First-principles data

intermediate in the gas-phase ligand-exchange reaction RhCl(CO)$_2$ + Ga(CH$_3$)$_3$ → Rh(CH$_3$)(CO)$_2$ + Ga(CH$_3$)$_2$Cl, singlet state, old and new bonds both present / PBE0-D3(BJ)//ωB97X-D3(BJ) (remark: not checked against measurements) / enthalpy at 298 K relative to the separated reactants -132.9 kJ/mol
bare Rh(111) surface, band of the C-C stretch of CH3 bonded to C (2 modes per cell) at the reacting site after the step ZnEt2 → ZnEt* + Et*, cell area 1.0 nm² / rev-vdW-DF2 (remark: not checked against measurements; the product may have lower forms) / infrared intensity (per cell, field normal to the surface) 6.8 km/mol